DFT results

crystal; space group; functional; result
triclinic InMo2O4; #2; r²SCAN+rVV10; "calculated density 6.29 g/cm^3; formation energy ΔEcp relative to the most competing phases 86 meV per atom; cohesive energy (E_coh) 5.49 eV atom⁻¹"
Sc3S4; I4/mmm; r2SCAN; "calculated density 3.17 g/cm^3; formation energy ΔEcp relative to the most competing phases 49 meV per atom; cohesive energy (E_coh) 5.58 eV atom⁻¹; density of states at the Fermi level 0.26 per eV per atom"